Σ13 (510)[001] symmetric tilt grain boundary in bcc Mo by r2SCAN meta-GGA (remark: this method missed its lab check) => excess energy of the grain boundary per unit area 1.951 J/m2, V$_{xs}$/A 0.21 Å
[1$\bar{1}$00] symmetric tilt grain boundary with boundary plane (11$\bar{2}$1) in hcp Os by r2SCAN meta-GGA (remark: this method missed its lab check) => excess energy of the grain boundary per unit area 1.308 J/m2, V$_{xs}$/A 0.06 Å
[1$\bar{1}$0](332) symmetrical tilt boundary in β-tin by RPBE (remark: the same calculation in r2SCAN missed its lab check; sensitive to the k-points) => excess energy of the grain boundary per unit area 0.151 J/m2
Σ75 (7-51)[11-2] symmetric tilt grain boundary in rock-salt ZrN by RPBE (remark: not checked against measurements) => excess energy of the grain boundary per unit area 1.905 J/m2
asymmetric 32° ($\bar{3}$ $\bar{2}$ 3)/($\bar{1}$ $\bar{3}$ 8) GB in θ-phase CuAl$_{2}$ by RPBE (remark: not checked against measurements; sensitive to the k-points) => excess energy of the grain boundary per unit area 0.39 J/m2
asymmetric 48.9° grain boundary (1 -4 0)/(-10 -2 7) (Σ51) in CsCl-type RuAl by GGA-PBEsol (remark: not checked against measurements) => excess energy of the grain boundary per unit area 1.81 J/m2
the (40-45) twin boundary in WC-type TaN by GGA-PBEsol (remark: not checked against measurements; a lower structure may exist) => excess energy of the grain boundary per unit area 2.480 J/m2
rutile SnO$_{2}$ (111)[1$\bar{1}$0] symmetric tilt grain boundary by HSE06 hybrid DFT (remark: not checked against measurements) => excess energy of the grain boundary per unit area 1.038 J/m2
the Σ9 (221)[1-10] symmetric tilt grain boundary in fcc Al by GGA-PBEsol (remark: the same calculation in r2SCAN missed its lab check) => excess energy of the grain boundary per unit area 0.518 J/m2
(31$\bar{4}$3) twin boundary in hcp Hf by GGA-PBEsol (remark: the same calculation in r2SCAN missed its lab check; may depend on the cell's size; the boundary is a wide layer) => excess energy of the grain boundary per unit area 0.856 J/m2
the Σ57 (227)[1-10] symmetric tilt grain boundary in CsCl-type RhAl by r2SCAN meta-GGA (remark: not checked against measurements) => excess energy of the grain boundary per unit area 1.561 J/m2, V$_{xs}$/A 0.43 Å
Σ73 (981)[-111] symmetric tilt grain boundary in fcc Cu by r2SCAN meta-GGA (remark: this method missed its lab check; may include another fault beside the boundary; a lower structure may exist; may depend on the cell's size) => excess energy of the grain boundary per unit area 0.607 J/m2, V$_{xs}$/A 0.16 Å
[1$\bar{1}$0]-axis Σ17 (223) STGB in Si (A4, diamond structure) by GGA-PBEsol (remark: not checked against measurements; a lower structure may exist; may depend on the cell's size) => excess energy of the grain boundary per unit area 0.415 J/m2
the Σ13 (001) twist grain boundary in fcc Rh by r2SCAN meta-GGA (remark: this method missed its lab check) => excess energy of the grain boundary per unit area 1.195 J/m2, V$_{xs}$/A 0.24 Å
Σ5 (001) twist grain boundary in CsCl-type NiAl by r2SCAN meta-GGA (remark: not checked against measurements) => excess energy of the grain boundary per unit area 1.198 J/m2, V$_{xs}$/A 0.28 Å
Σ51 (772)[1-10] symmetric tilt grain boundary in bcc W by GGA-PBEsol (remark: the same calculation in r2SCAN missed its lab check) => excess energy of the grain boundary per unit area 2.583 J/m2